Formula; Space group; System; Functional; Remark; Effective activation energy at 300 °C of diffusion by the Co vacancy, formation plus migration [eV]; Effective activation energy at 300 °C of diffusion by the Si vacancy, formation plus migration [eV]; Effective activation energy at 300 °C of diffusion by the Co antisite-vacancy pair, formation plus migration [eV]; Effective activation energy at 300 °C of diffusion by the Si antisite-vacancy pair, formation plus migration [eV]; Effective activation energy at 300 °C of diffusion by the Co interstitial, formation plus migration [eV]; Effective activation energy at 300 °C of diffusion by the Si interstitial, formation plus migration [eV]
CoSi (cobalt monosilicide); #198; 0.2 at.% Co-rich; r²SCAN + dilute-defect thermodynamics; this method missed its lab check on diffusion in compounds; 4.97; 1.91; 1.73; 9.94; 5.31; 7.78